DFT results

| crystal | space group | case | method | result |
|---|---|---|---|---|
| Mo1 S1 Se3 Ti1 | P3m1 | -0.8% biaxial strain in the (0001) plane | HSE06+D3(BJ) | density of electronic states g(E) within roughly 0.2 eV on either side of the Fermi level 0.132 states/eV per atom; strain-induced change in total energy 1.745 meV per atom; mean in-plane normal stress in the tension-positive convention -1.899 GPa |
| Al3 Hf2 W1 | R-3m | - | r2SCAN+SOC | density of electronic states g(E) within roughly 0.2 eV on either side of the Fermi level 0.577 states/eV per atom |
| CaAu2 | Imma | - | PBEsol | density of electronic states g(E) within roughly 0.2 eV on either side of the Fermi level 0.318 states/eV per atom |
| Au1 Cu2 Pd1 | R3m | - | AM05 | density of electronic states g(E) within roughly 0.2 eV on either side of the Fermi level 0.395 states/eV per atom; average vF 7.487 10⁵ m/s |
| CsCl-type LiPd | Pm-3m | +1% biaxial strain in the (111) plane | TPSS | density of electronic states g(E) within roughly 0.2 eV on either side of the Fermi level 0.353 states/eV per atom; average vF 7.503 10⁵ m/s; strain-induced change in total energy 0.742 meV per atom; mean in-plane normal stress in the tension-positive convention 1.573 GPa |
| Al6 Co1 La1 | P4/mmm | - | r2SCAN | density of electronic states g(E) within roughly 0.2 eV on either side of the Fermi level 0.401 states/eV per atom |
| rocksalt hafnium nitride | - | -1.2% uniaxial strain along [111] | OFR2 | density of electronic states g(E) within roughly 0.2 eV on either side of the Fermi level 0.295 states/eV per atom; average vF 10.97 10⁵ m/s; strain-induced change in total energy 1.892 meV per atom; tension-positive uniaxial stress -4.270 GPa |
| Hg1 Mn3 S3 Te1 | Pmm2 | on the lattice of Mg3HgS3Te | PBEsol | density of electronic states g(E) within roughly 0.2 eV on either side of the Fermi level 0.257 states/eV per atom; spin polarization near the Fermi level -36.51 %; maximum atom-resolved spin moment 4.364 Bohr magnetons |